Crystal & Symmetry & System & Method & Result \\
\hline
3R-MoS2 & R3m & at 300 K & r²SCAN+rVV10 & median heat-carrier speed in the least thermally conductive direction 1.3 km/s; median relaxation time of heat-carrying phonons along the lowest-κ direction 60 ps \\
cobaltous sulfide & C2/m, no. 12 & at a temperature of 300 K & r²SCAN+rVV10 & median heat-carrier speed in the least thermally conductive direction 1.8 km/s; median relaxation time of heat-carrying phonons along the lowest-κ direction 31 ps \\
V3O2F5 & Immm & at 600 K & r²SCAN+U & median heat-carrier speed in the least thermally conductive direction 2.2 km/s; median relaxation time of heat-carrying phonons along the lowest-κ direction 16 ps \\
tellurium(IV) oxide & C2, no. 5 & at a temperature of 300 K & r2SCAN meta-GGA & median heat-carrier speed in the most thermally conductive direction 1.7 km/s; median phonon scattering time for heat-carrying modes in the direction of best heat conduction 1.1 ps \\
Y4TeSe5 & C2/m & at 300 K & r²SCAN+rVV10 & median heat-carrier speed in the most thermally conductive direction 1.6 km/s; median phonon scattering time for heat-carrying modes in the direction of best heat conduction 11 ps \\
CsYSe4 & P4/nbm & at 300 K & r²SCAN+rVV10 & median heat-carrier speed in the least thermally conductive direction 1.5 km/s; median relaxation time of heat-carrying phonons along the lowest-κ direction 18 ps \\
In2CrF6 & P-1 & at 300 K & r²SCAN+U & median heat-carrier speed in the most thermally conductive direction 1.6 km/s; median phonon scattering time for heat-carrying modes in the direction of best heat conduction 3.7 ps \\
SrAuScS$_3$ & P2$_1$/m, no. 11 & at a temperature of 300 K & r2SCAN meta-GGA & median heat-carrier speed in the most thermally conductive direction 1.6 km/s; median phonon scattering time for heat-carrying modes in the direction of best heat conduction 5.7 ps \\